First-principles data

Calculations on the CCC adsorbate on the Co/Si-terminated CoSi2(110) facet with RPBE//rev-vdW-DF2 (remark: the same calculation in rev-vdW-DF2 missed its lab check) yield a formation energy (against CH4(g) and H2(g)) of 6.38 eV.
Calculations on SiH2Cl on Si-terminated tetragonal MoSi2(112) with 2.4 (CH3)3CN nm⁻² preadsorbed (simulation cell of 1.65 nm² in the surface plane) with optB88-vdW//rev-vdW-DF2 (remark: the same calculation in rev-vdW-DF2 missed its lab check on clean surfaces) yield a formation energy (against SiH4(g), HCl(g) and H2(g)) of -1.41 eV.
With RPBE//rev-vdW-DF2, we obtain for Zr(CH3)CpCl2 adsorbed on Al-terminated D023-ZrAl3(110) (remark: the same calculation in rev-vdW-DF2 missed its lab check) a formation energy (against Zr(s), CH4(g), HCl(g) and H2(g)) of 3.19 eV.
With HISS, we obtain for interstitial H near the interface of amorphous HfO2 on monolayer WSe2 (0.4 Å into the monolayer WSe2 from interface 2, bonded to 1 O at charge +1, bonded to 2 Hf at charge -1, Fermi level at the VBM of monolayer WSe2, against H2 molecules) (remark: one site in one model; its depth differs with its charge; not checked against measurements) a formation energy (charge -1) of 2.31 eV.
Calculations on Al(CH3)Cl/NiAl(100) (Al-terminated) with optB88-vdW//rev-vdW-DF2 (remark: the same calculation in rev-vdW-DF2 missed its lab check) yield a formation energy (against Al(s), CH4(g), HCl(g) and H2(g)) of -2.26 eV.
Calculations on the N_O substitutional defect near the Al2O3/Al0.25Ga0.75N(0001) interface (1.7 Å into the amorphous Al2O3 from interface 2, the N face, (000-1), of Al0.25Ga0.75N against Al2O3, at a site bonded to 3 Al, Fermi level at the VBM of Al0.25Ga0.75N, against N2 molecules and O2 molecules) with HISS (remark: one site in one model; the defect moves or rebonds away from this site; not checked against measurements) yield a formation energy (charge -1) of 7.07 eV.
With rev-vdW-DF2, we obtain for CHCHCHCHCCH2C adsorbed on Ir(100) (remark: this method missed its lab check) a formation energy (against CH4(g) and H2(g)) of 5.07 eV.
Calculations on a Ga vacancy near the interface of SiO2 on GaN(1-100) (1.5 Å into the GaN from interface 2, at a site bonded to 4 N, Fermi level at the VBM of GaN, against α-Ga) with r2SCAN meta-GGA (remark: one site in one model; not checked against measurements) yield a formation energy (charge 0) of 7.25 eV, a formation energy (charge -1) of 8.08 eV and a formation energy (charge -2) of 9.37 eV.